Simulation summary

Within ωB97M-V/SMD//B3LYP-D4 with 12 explicit outer waters and a learned potential's vibrations, the aqueous conversion of [Ag(C3H2O4)2]³⁻ (linear, singlet, ligand bound by 2 carboxyl O) to [Ag(C3H2O4)2]³⁻ (seesaw, singlet, ligand bound by 4 carboxyl O) (ligand, in any protonation state: malonate) (remark: not checked against measurements; unsure by about 10 kJ/mol) is found to have a standard Gibbs free energy change at 25 °C of 2.0 kJ mol⁻¹. Within r²SCAN, an O atom (bonded to 3 Ga; 3.71 Å from the defect) at an O vacancy holding one H (charge +1; as H on metal; the missing O was bonded to 3 Ga; nearest metals Ga at 1.8 Å, Ga at 2.1 Å, Ga at 2.4 Å, Ga at 3.2 Å and Ga at 3.5 Å) in Ga2O3 (amorphous) (remark: such values missed their lab check; a learned potential made the glass) is found to have a ¹⁷O QCC (C_Q) of 5.24 MHz and an electric-field-gradient (EFG) asymmetry η of 0.58. Within ωB97M-V//ωB97X-D3(BJ), the gas-phase dissociative ionization e⁻ + TeMe(NiPr2) → TeMe + NiPr2⁺ (rearranged) + 2 e⁻ (remark: not checked against measurements) is found to have a thermodynamic threshold energy at 0 K of 6.25 eV. As on Ge's site next to a vacancy of Ge in diamond-cubic Ge in Fd-3m (net spin 1 μB at charge 0 and 0 μB at charge -1) was studied in DD-r2SCAN (remark: the spin is unsure; depends on the cell's size; from an extrapolated curve; such barriers missed their lab check, and real ones can be far lower), where its hole capture barrier Eb (classical, CCD, initial charge state q = -1) equals 0.14 eV.